Calculated properties

Cu at a Σ = 7 (321)[-111] symmetric tilt boundary in BCC Mo, substituting for Mo 1.8 Å from the boundary plane, one solute atom per 0.93 nm² by DFT (r2SCAN) (remark: this method missed its lab check) → segregation energy from a substitutional site in bulk Mo (negative if bound) -0.85 eV